Compound, Space group, Case, Functional, Remark, Result
NiCo₂Ta, I4̄m2, "(100) slab, t_film = 9.0 Å", hybrid DFT (HSE06), "doubtful: the cells may be in different spin or electronic states, so their differences needn't come from the stated change", workfunction 4.19 eV
InGaAs2, I-42d, "(110) surface, 10.4 Å film", DFT (r2SCAN), -, electron affinity χ 4.01 eV
HgCd₄S₃Te₂, Cm, "neutral mercury-on-tellurium antisite (next to 2 Cd and 2 Hg), 30-atom cell, chemical potentials of the pure elements", mBEEF, doubtful: it includes the strain energy of another functional's geometry, energy of formation 1.96 eV
HoNa₃Cl₆, P2₁/c, "(001) slab, t_film = 10.1 Å", DFT (PBEsol), -, average nearest-neighbor distance ⟨d_NN⟩ 2.641 Å; distance between the top and bottom atomic planes of the slab 9.907 Å; minimum interatomic distance 2.536 Å
Al₆Ni₃Co₂Rh, P4mm, "iridium replacing rhodium, 1 in every 4 substituted", BEEF-vdW, -, DOS near E_F (about ±0.4 eV) 0.441 states/eV per atom; spin polarisation near the Fermi level 6.25 %; max. atomic spin moment m_s 0.276 μ_B
MoW₂Te₆, P6̄m2, "bismuth replacing molybdenum, 1 in every 4 substituted", r²SCAN+rVV10, -, energy of substitution 3.80 eV
hcp Mg, -, "lead at a substitutional site, 1 in every 36 substituted", DFT (PBEsol), doubtful, energy of substitution -0.35 eV
AlZn, P4/nmm, "(100) slab, t_film = 12.7 Å", DFT (LDA), -, DOS near E_F (about ±0.2 eV) 0.341 states/eV per atom
Y2PdGe2, P4/mbm, "(100) surface, 13.5 Å film", DFT (r2SCAN), -, theoretical bandgap 0.00 eV
Mg2TiAu3, P4/mmm, -, r²SCAN+D3(BJ)-ATM, -, DOS near E_F (about ±0.2 eV) 0.464 states/eV per atom; spin polarisation near the Fermi level 15.35 %; max. atomic spin moment m_s 0.938 μ_B
SnZn₂Sc₂, P4/mbm, "neutral scandium vacancy defect, 30-atom cell, chemical potentials of the pure elements", DFT (LDA), doubtful: it includes the strain energy of another functional's geometry, energy of formation 3.20 eV
SnCuPdCo, P3m1, -, MACE-MPA-0 (machine-learned potential), -, average volume per atom 16.9 Å3/atom
Al₅Ni₂RhRu₂, P4mm, "(110) slab, t_film = 4.2 Å", PET-OMat-S (machine-learned potential), -, E_surf 1.91 J m-2
InAlS2, Pnma, "Pb substituting for In, 12.5% Pb", rVV10, -, theoretical largest gap near E_F 0.718 eV; theoretical E_LUMO − E_HOMO 0.000 eV
In₂Au₂Ca, I4/mmm, "(100) slab, t_film = 4.3 Å", hybrid DFT (HSE06), -, theoretical bandgap 0.00 eV
zinc-blende ZnSe, F4̄3m, "nickel replacing zinc, Ni doping level: 6.25%", DFT (r2SCAN), -, cell parameter a 5.653 Å; ⟨d⟩ from the doped site to its 4 NNs 2.387 Å; per-atom volume change ΔV/V_0 -0.661 %
ScRu2CoGa4, R-3m, "(11-20) surface, 10.6 Å film", hybrid DFT (HSE06), doubtful: it includes the strain energy of another functional's geometry, E_surf 1.61 J m-2
InSe, Pmmn, "cadmium replacing indium (6-fold site), 1 in every 12 substituted", DFT (LDA), -, energy of substitution 0.25 eV
CsCl-type RuSi, Pm3̄m, "iron replacing silicon, 1 in every 16 substituted", DFT (r2SCAN), -, DOS near E_F (about ±0.4 eV) 0.172 states/eV per atom; spin polarisation near the Fermi level -6.90 %; total spin magnetic moment of the cell 4.293 μ_B; max. atomic spin moment m_s 3.384 μ_B
BiScSe, P4/nmm, -, DFT (PBEsol), -, compression modulus 55 GPa
TaMo15, Pm-3m, "Pb substituting for Mo (site 2 of 4), 1 in 30", DFT (PBEsol), -, energy of substitution 2.09 eV
Cd₃MgSeTe₃, P3m1, "neutral tellurium-on-cadmium antisite (next to 1 Se and 3 Te), simulation box of 32 atoms", r²SCAN+SOC, -, theoretical largest gap near E_F 0.343 eV; theoretical E_LUMO − E_HOMO 0.343 eV
HgMgI₂, P6₃/mmc, -, hybrid DFT (HSE06), -, cell parameter a 4.162 Å; cell parameter along the c axis 24.70 Å
Mg3Zn5S7Se, P3m1, "Al substituting for Zn (site 5 of 5), 1 in 15", DFT (r2SCAN), -, energy of substitution 1.29 eV